Crystal  Symmetry  System  Functional  Remark  Result
C4Cl2F6Te  C2/c  -  AM05  doubtful  reciprocal of the direction-averaged inverse hole effective mass 4.015 mₑ
AlGaPbBr6  R3  uniaxial strain ε = +0.5% along [11-20]  rev-vdW-DF2  -  reciprocal of the direction-averaged inverse hole effective mass 1.218 mₑ; energy relative to the unstrained structure 0.009 meV/atom; uniaxial tensile stress (negative in compression) 0.073 GPa
Cs2HfClBr5  I4mm  -  r²SCAN  doubtful  reciprocal of the direction-averaged inverse hole effective mass 1.346 mₑ
YBiCu2Te4  P2/m  -  GGA-PBEsol  doubtful  reciprocal of the direction-averaged inverse hole effective mass 0.480 mₑ
Sr3NiN2O  P4/mmm  (001) in-plane biaxial strain of -0.75%  GGA-PBEsol  doubtful: the gap is so narrow that the bands may be inverted  reciprocal of the direction-averaged inverse hole effective mass 0.815 mₑ
C4H9N7  P2_1/m  pressurized to 6 GPa  EV93  doubtful  reciprocal of the direction-averaged inverse hole effective mass 5.423 mₑ
C2N2S2Se  Pnma  -  r²SCAN+D4  -  reciprocal of the direction-averaged inverse hole effective mass 2.310 mₑ
LaBiCu2O4  P-3m1  in the LaYCu2O4 lattice  r²SCAN  -  reciprocal of the direction-averaged inverse hole effective mass 2.061 mₑ; modulus of rigidity (Hill average) 13.98 GPa; E_Hill 40.57 GPa; stiffness matrix element C11 175.1 GPa; stiffness matrix element C12 99.23 GPa